DFT results

We ran HSE06 on a (110) film of Ti3RhPt2 (about 8 Å thick ({110} on the underlying tetragonal axes)) and found that its calculated energy band gap is 0.0 eV.

We ran PBEsol on a neutral vacant U site in SnIrU (P-62m, hexagonal) (supercell of 27 atoms) and found that its electronic density of states near the Fermi level (within about 0.4 eV) is 1.719 states/eV per atom, its near-E_F spin polarization is 70.37 %, its total spin moment m_s of the cell is 13.57 Bohr magnetons and its largest local spin magnetic moment μ_spin is 1.814 Bohr magnetons.

We ran WC on a (100) slab of Ni2MgCa2 (Immm, orthorhombic) (t_film = 12.4 Å) and found that its electronic density of states near the Fermi level (within about 0.2 eV) is 0.490 states/eV per atom.

When NiCo3SiGe (Pmn21, orthorhombic) is calculated with mTASK, the electronic density of states near the Fermi level (within about 0.4 eV) is 0.519 states/eV per atom, the near-E_F spin polarization is -34.86 % and the largest local spin magnetic moment μ_spin is 1.286 Bohr magnetons.